First-principles data

[r2SCAN] amorphous InGaZnO4 with a low mass density of 4.75 g cm⁻³, In atom (neighbours O at 2.06, 2.07, 2.12, 2.20 and 2.21 Å; nearest metal Ga at 2.92 Å; 2.49 Å from the defect) at an O vacancy holding two H (charge +1; as two H on metals; the missing O was bonded to 2 In and 1 Ga; nearest metals Ga at 1.7 Å, In at 2.0 Å, In at 2.4 Å, Ga at 3.3 Å and Zn at 3.9 Å) (remark: a learned potential made the glass; the structure isn't a minimum in HSE06; this method's Ga and In couplings were 30 to 70% too small in two measured radicals; the isotropic part lacks core polarization; this form is never the stable one in HSE06): isotropic part of the ¹¹⁵In hyperfine tensor = -132 MHz, ¹¹⁵In A-tensor principal value (smallest by absolute value) = -125 MHz, principal ¹¹⁵In hyperfine coupling constant of intermediate magnitude = -134 MHz, ¹¹⁵In A-tensor principal value (largest by absolute value) = -136 MHz